{"compound": "Cd1 Hg3 In4 La4 Mg4", "space_group": "No. 215", "method": "GGA-PBEsol", "softest optical mode frequency at q = 0 (negative if unstable) [cm⁻¹]": 32.11}
{"compound": "Fe2 Ge3 Mn1", "space_group": "No. 65", "method": "PET-OMat-S (machine-learned potential)", "softest optical mode frequency at q = 0 (negative if unstable) [cm⁻¹]": 139.7}
{"compound": "MnFePdNi5", "space_group": "P4/mmm", "method": "PET-OMat-S (machine-learned potential)", "softest optical mode frequency at q = 0 (negative if unstable) [cm⁻¹]": 135.6}
{"compound": "Mn1 O6 Sr1 Te1", "space_group": "No. 149", "method": "r²SCAN", "softest optical mode frequency at q = 0 (negative if unstable) [cm⁻¹]": 127.1}
{"compound": "GeSiO4", "space_group": "P-421m", "system": "+1.6% biaxial strain in the (100) plane, other dimensions held", "method": "GGA-PBEsol", "softest optical mode frequency at q = 0 (negative if unstable) [cm⁻¹]": 198.4, "orientationally averaged electronic relative permittivity ε_r,∞": 4.015, "directionally averaged long-wavelength refractive index": 2.004}
{"compound": "Au2 Sc3 Zn1", "space_group": "No. 123", "method": "GGA-PBEsol", "softest optical mode frequency at q = 0 (negative if unstable) [cm⁻¹]": 55.95}
{"compound": "C3H6NSb", "space_group": "C2/c", "system": "at 2 GPa", "method": "MACE-MPA-0+D3(BJ) (machine-learned potential)", "remark": "doubtful: it relaxed to a cell whose proportions differ from the given one's by over 8%", "softest optical mode frequency at q = 0 (negative if unstable) [cm⁻¹]": 33.37}
{"compound": "Ag2 Se3", "space_group": "No. 166", "method": "rVV10", "softest optical mode frequency at q = 0 (negative if unstable) [cm⁻¹]": -53.52}